- non-crystalline InGaZnO4 formed by cooling at 3 kelvin per picosecond, O atom (bonded to 2 In and 1 Ga at 1.81 to 2.12 Å), defect-free, quenched sample 1: LAK on r2SCAN geometries (remark: such values missed their lab check; a learned potential made the glass) quadrupole coupling C_Q of ¹⁷O 4.52 MHz
- a-InGaZnO (In:Ga:Zn = 1:3:2), O atom (bonded to 2 Ga and 1 Zn at 1.83 to 1.90 Å), defect-free, quenched sample 7: DFT-r2SCAN (remark: such values missed their lab check; a learned potential made the glass) quadrupole coupling C_Q of ¹⁷O 4.96 MHz, field-gradient asymmetry η 0.31